Calculated properties

| crystal | space group | method | cell volume per atom [A^3/atom] |
|---|---|---|---|
| ordered In0.5Al0.5N | Pmn21, #31 | LAK | 13.0 |